Q: What does DFT (PBEsol) give for InZr$_{7}$ (Fm-3m)?
A: The enthalpy of formation is -0.08 eV atom⁻¹.

Task: estimate the DFT (r2SCAN) result for Zn8S5Te3 (P3m1).
Answer: CBM effective mass 0.17 m₀

Task: estimate the BEEF-vdW result for CoFe$_{2}$Sn (F-43m).
Answer: enthalpy of formation 0.02 eV atom⁻¹

Q: What does DFT (PBEsol) give for RuPdSi2 (P4/mmm)?
A: The mean atomic volume is 13.1 Å3/atom.

Task: estimate the DFT (r2SCAN) result for F$_{6}$NO$_{2}$Pt (Cmmm) (at 3 gigapascals).
Answer: DOS near E$_{F}$ (about ±0.2 eV) 0.511 states/eV per atom, spin polarisation of the electronic states near the Fermi level -93.66 % and largest local magnetic moment (spin contribution) 0.414 Bohr magnetons

Q: What does PET-MAD-S 1.6 (machine-learned potential) give for OS$_{3}$Zn$_{4}$ (P6$_{3}$mc)?
A: The orientation-averaged phonon thermal conductivity at 300 K is 22.00 W m⁻¹ K⁻¹, the in-plane (⊥ c) lattice thermal conductivity at 300 K is 20.60 W m⁻¹ K⁻¹, the c-axis lattice thermal conductivity at 300 K is 24.78 W m⁻¹ K⁻¹ and the isotopically pure lattice thermal conductivity κ$_{pure}$ at 300 K, averaged over x, y and z is 23.52 W m⁻¹ K⁻¹.

Q: What does DFT (PBEsol) give for AsBaGaRh$_{2}$ (I4mm)?
A: The elastic constant C$_{33}$ is 68.23 GPa, the elastic constant C$_{44}$ is 49.92 GPa, the VRH Poisson's ratio is 0.243, the longitudinal wave speed c$_{L}$ in a polycrystal is 4.065 km s⁻¹, the transverse sound velocity v$_{t}$ of the polycrystalline aggregate is 2.368 km s⁻¹ and the elastic Debye temperature θ$_{D}$ is 286.0 K.

Task: estimate the DFT (r2SCAN) result for Cu2GaBTe4 (I-4, no. 82) (+1% uniaxial strain along [100]).
Answer: mean atomic volume 24.5 Å3/atom

Q: What does DFT (PBEsol) give for Cu$_{2}$MgSc (P6$_{3}$/mmc)?
A: The mean atomic volume is 16.2 Å3/atom.

Q: What does DFT (PBEsol) give for InMgZr$_{2}$ (Pmmm)?
A: The DOS near E$_{F}$ (about ±0.2 eV) is 0.798 states/eV per atom, the mean Fermi velocity ⟨v$_{F}$⟩ is 3.423 10⁵ m/s, the G$_{H}$ is 40.74 GPa, the Hill-averaged Young's modulus is 105.8 GPa, the Drude plasma energy ħω_p averaged over directions is 3.928 eV and the orientation-averaged ρλ product is 14.06 10⁻¹⁶ Ω m².

Task: estimate the hybrid DFT (HSE06) result for BiI$_{3}$Mg$_{3}$ (Pm).
Answer: CBM effective mass 0.20 m₀

Q: What does DFT (r2SCAN) give for AlBaCu$_{2}$S$_{4}$ (I-42m)?
A: The DOS near E$_{F}$ (about ±0.2 eV) is 0.484 states/eV per atom.

Q: What does hybrid DFT (HSE06) give for TiGaSi (Cmcm)?
A: The DOS near E$_{F}$ (about ±0.2 eV) is 0.341 states/eV per atom.

Q: What does DFT (PBEsol) give for AlB$_{2}$BaGaO$_{7}$ (R3)?
A: The CBM effective mass is 0.56 m₀.

Q: What does DFT (PBEsol) give for Rb$_{2}$S$_{2}$Te (Cmc2$_{1}$) (+1% equibiaxial strain in (001))?
A: The mean atomic volume is 31.2 Å3/atom.

Q: What does SevenNet-l3i5 (machine-learned potential) give for Au$_{2}$Co$_{2}$Mo (P-3m1)?
A: The enthalpy of formation is 0.24 eV atom⁻¹.